* TaVFe4 intermetallic (F-43m), neutral antisite Ta on the vanadium sublattice, 24-atom cell: HSE density of states within about 0.4 eV of the Fermi energy 0.382 states/eV per atom, spin polarization near the Fermi level 49.40 %, net magnetic moment of the simulation cell (spin only) 40.4 μ_B, largest single-site spin moment (m_max) 2.796 μ_B
* Sc4RuInGa2 intermetallic (R-3m): HSE density of states within about 0.4 eV of the Fermi energy 0.306 states/eV per atom
* Fe5Co2Ni5 intermetallic (C2/m): r²SCAN density of states within about 0.4 eV of the Fermi energy 0.653 states/eV per atom, spin polarization near the Fermi level -60.82 %, largest single-site spin moment (m_max) 2.931 μ_B
* iron boride Fe3B4 (Immm), S-on-B substitution (9-fold site), 1 in 20: HSE density of states within about 0.4 eV of the Fermi energy 0.226 states/eV per atom, spin polarization near the Fermi level -40.89 %, net magnetic moment of the simulation cell (spin only) 46.01 μ_B, largest single-site spin moment (m_max) 3.354 μ_B
* silver gold antimonide AgAu3Sb (C2/c): optB86b-vdW density of states within about 0.4 eV of the Fermi energy 0.336 states/eV per atom
* Zr5CuSb3 (P63/mcm), Na substituting for Zr (8-fold site), 1 in 20: HSE density of states within about 0.4 eV of the Fermi energy 0.431 states/eV per atom
* RhAg7 intermetallic (Fm-3m): r²SCAN density of states within about 0.4 eV of the Fermi energy 0.412 states/eV per atom
* Si8CGe7 (Pm): GFN1-xTB (tight binding) density of states within about 0.4 eV of the Fermi energy 0.122 states/eV per atom
* lanthanum gold germanide La2AuGe (P4/mmm), Cu-on-Au substitution, 1 in 8: GGA-PBEsol density of states within about 0.4 eV of the Fermi energy 0.831 states/eV per atom
* PtSeTe (P3m1), neutral antisite Te on the Pt sublattice (site 5 of 5), 45-atom cell: DFT-LDA density of states within about 0.4 eV of the Fermi energy 0.363 states/eV per atom
* C14 Co2Ta (P6_3/mmc), Ga-on-Co substitution (site 2 of 2), 12.5% Ga: HSE density of states within about 0.4 eV of the Fermi energy 0.439 states/eV per atom, spin polarization near the Fermi level 16.28 %, net magnetic moment of the simulation cell (spin only) 15.9 μ_B, largest single-site spin moment (m_max) 2.228 μ_B
* Ta4Nb3V intermetallic (P4/mmm), neutral antisite Nb on the vanadium sublattice, 32-atom cell: v2-sregTM density of states within about 0.4 eV of the Fermi energy 1.410 states/eV per atom
* Ti3Hf4C3N4 (R3m): r²SCAN density of states within about 0.4 eV of the Fermi energy 0.301 states/eV per atom
* Pt9Li2Ag intermetallic (P-3m1): GGA-PBEsol density of states within about 0.4 eV of the Fermi energy 0.686 states/eV per atom, E_mix (ref. Pt3Ag and Pt3Li, both Pm-3m) 9.760 meV atom⁻¹
* A15 Nb3Si (Pm-3n): DFT-LDA density of states within about 0.4 eV of the Fermi energy 1.056 states/eV per atom
* ordered Ta1.75Nb0.25N (P3m1), neutral interstitial Ta, 48-atom cell: r²SCAN density of states within about 0.4 eV of the Fermi energy 0.430 states/eV per atom
* W2Nb2CN3 (P3m1): r²SCAN density of states within about 0.4 eV of the Fermi energy 0.258 states/eV per atom
* Mn4Rh4CoIr3Si4 (P-43m): HSE density of states within about 0.4 eV of the Fermi energy 0.160 states/eV per atom, spin polarization near the Fermi level 84.97 %, largest single-site spin moment (m_max) 4.022 μ_B
* V3Cr intermetallic (P4/mmm), Nb-on-vanadium substitution (14-fold site), 1 in 24: r²SCAN density of states within about 0.4 eV of the Fermi energy 1.314 states/eV per atom
* V4PS8 (F-43m), In substituting for V, 1 in 8: r²SCAN density of states within about 0.4 eV of the Fermi energy 0.384 states/eV per atom, spin polarization near the Fermi level 0.57 %, largest single-site spin moment (m_max) 1.346 μ_B
* copper iridium bromide Cu2IrBr6 (R-3): r2SCAN+D3(BJ) density of states within about 0.4 eV of the Fermi energy 0.644 states/eV per atom, spin polarization near the Fermi level -64.22 %, largest single-site spin moment (m_max) 0.285 μ_B
* Mg5Sc6Al intermetallic (Cmmm): r²SCAN density of states within about 0.4 eV of the Fermi energy 0.886 states/eV per atom
* ruthenium boride Ru2B3 (P6_3/mmc), In-on-Ru substitution, 1 in 16: GGA-PBEsol density of states within about 0.4 eV of the Fermi energy 0.255 states/eV per atom
* Au5AgGa2 intermetallic (I4/mcm), neutral Au vacancy (6-fold site), 32-atom cell: HSE density of states within about 0.4 eV of the Fermi energy 0.220 states/eV per atom